First-principles data

- calcium hexafluorotitanate (CaTiF6) (Fm-3m, no. 225), -1% uniaxial strain along [110]: PBEsol calculated minimum direct energy gap 4.891 eV